Simulation summary

[DFT-r2SCAN] Ga4La2Y in Immm: net spin moment = 0.13 μB/atom
[DFT-r2SCAN] Ti2TaMo in F-43m: net spin moment = 0.55 μB/atom
[DFT-r2SCAN] BiTi2 in I4/mmm: net spin moment = 0.00 μB/atom
[r²SCAN+U] F6PuRa in R-3m: net spin moment = 0.50 μB/atom
[r²SCAN+rVV10] Ba6Ag2Ga in Fmmm: net spin moment = 0.00 μB/atom
[r²SCAN+rVV10] Br6LiRbRe in P-31c: net spin moment = 0.00 μB/atom
[DFT-r2SCAN] Co2KSe3 in P21/m: net spin moment = 0.00 μB/atom
[DFT-r2SCAN] Gd2InNi2 in Cmmm: net spin moment = 0.00 μB/atom
[DFT-r2SCAN] PScV in Pnma: net spin moment = 0.00 μB/atom
[r²SCAN+U+rVV10] BiCl6NiRb in P312: net spin moment = 0.22 μB/atom
[r²SCAN+rVV10] Br6CeSc2 in C2/m: net spin moment = 0.00 μB/atom
[r²SCAN+U] CrF5V in C2/c: net spin moment = 0.00 μB/atom; vs measured: saturation moment per atom 0.123 μB
[DFT-r2SCAN] IrNi3Zn in P21/c: net spin moment = 0.38 μB/atom
[DFT-r2SCAN] CrGaIr2 in I4/mmm: net spin moment = 0.00 μB/atom
[DFT-r2SCAN] Nb3VIr4 in P2/m: net spin moment = 0.10 μB/atom
[r²SCAN+U] Br8CePu2 in Cm: net spin moment = 0.00 μB/atom